compound & case & method & remark & result \\
\hline
Si(100)-(2×1), with one H on each dimer atom & band of the Hf-N stretch of N bonded to two C and Hf (mixed with the rock of CH3 bonded to N; 2 modes per cell) at the reacting site after the step Si-H* + HfCp(NMe2)3 → Si-Hf(C5H5)(NMe2)2* + HNMe2, 1.2 nm² cell & r²SCAN+rVV10 & the product may have lower forms & intensity-weighted ⟨ν̃_harm⟩ 541 1/cm; harmonic freq. (deuterated, H → D) 479 1/cm \\
α-cristobalite SiO$_2$(101) surface with 4.9 NH$_2$/nm² & gain peak (mostly the antisymmetric N-H stretch of hydrogen-bonded NH2 bonded to Si) in the infrared difference spectrum (after less before, reacting groups only, field normal to the surface, 20 cm-1 line width) of the step N-H* + Hf(NEtMe)4 → N-Hf(NEtMe)3* + HNEtMe, 1.6 nm² per periodic cell & r²SCAN+rVV10 & such values missed their lab check in r2SCAN+rVV10; one of several forms of this termination; the product may have lower forms & harmonic vibrational frequency 3522 1/cm \\
baddeleyite-type HfO$_2$ & O-site C next to Hf-site Si, charge +3, at a 3-fold site of O, C1 symmetry, local vibrational mode: the 2nd highest of 2, mainly a stretch of O-C & PBEsol at r²SCAN's lattice & its lab check passed, but had no case like this & harmonic frequency 1083 1/cm \\
β-Si$_3$N$_4$ & Si-site Ge next to a H interstitial defect, charge -1, Cs symmetry, local vibrational mode: the 2nd highest of 2, a bend or wag of H across its bond to N & PBEsol at r²SCAN's lattice & may lie within the host's longitudinal optical band & harmonic frequency 1134 1/cm \\